DFT results

* KSc₅Se₈ [C2/m, no. 12]: r²SCAN+rVV10 shifted to the HSE06 gap refractive index extrapolated to infinite wavelength 2.66, optical permittivity ε_opt 7.06, RI at 589 nm 3.02, long-wavelength Δn 0.123, optical anisotropy Δn (589 nm) 0.216, direct absorption edge (α = 1 μm⁻¹) 2.29 eV
* CuC₅NH₅Cl₃ [P1̄, no. 2]: r²SCAN+rVV10 shifted to the HSE06 gap refractive index extrapolated to infinite wavelength 1.92, optical permittivity ε_opt 3.70, RI at 589 nm 2.02, long-wavelength Δn 0.428, optical anisotropy Δn (589 nm) 0.550, direct absorption edge (α = 1 μm⁻¹) 2.71 eV
* BaFeRhO₆ [P312, no. 149]: r²SCAN+U shifted to the HSE06 gap refractive index extrapolated to infinite wavelength 2.65, optical permittivity ε_opt 7.02, RI at 589 nm 3.00, long-wavelength Δn 0.359, optical anisotropy Δn (589 nm) 0.246, direct absorption edge (α = 1 μm⁻¹) 1.80 eV
* K₃WO₃F₃ [R3, no. 146]: r²SCAN shifted to the HSE06 gap refractive index extrapolated to infinite wavelength 1.61, optical permittivity ε_opt 2.60, RI at 589 nm 1.63, long-wavelength Δn 0.111, optical anisotropy Δn (589 nm) 0.122, Abbe number 44
* GaSe₂ [P1, no. 1]: r²SCAN+rVV10 shifted to the HSE06 gap refractive index extrapolated to infinite wavelength 2.73, optical permittivity ε_opt 7.47, RI at 589 nm 3.08, long-wavelength Δn 0.304, optical anisotropy Δn (589 nm) 0.438, direct absorption edge (α = 1 μm⁻¹) 2.19 eV
* AlWO₄ [C2/m, no. 12]: r²SCAN+U shifted to the HSE06 gap refractive index extrapolated to infinite wavelength 2.35, optical permittivity ε_opt 5.54, RI at 589 nm 2.49, long-wavelength Δn 0.489, optical anisotropy Δn (589 nm) 0.628, direct absorption edge (α = 1 μm⁻¹) 2.50 eV
* TlZnInCl6 [P312]: r²SCAN+rVV10 shifted to the HSE06 gap refractive index extrapolated to infinite wavelength 1.85, optical permittivity ε_opt 3.40, RI at 589 nm 1.89, long-wavelength Δn 0.014, optical anisotropy Δn (589 nm) 0.016, Abbe number 29
* Cs₂ZnSiO₄ [Cmc2₁, no. 36]: r²SCAN shifted to the HSE06 gap refractive index extrapolated to infinite wavelength 1.69, optical permittivity ε_opt 2.84, RI at 589 nm 1.71, long-wavelength Δn 0.008, optical anisotropy Δn (589 nm) 0.008, Abbe number 54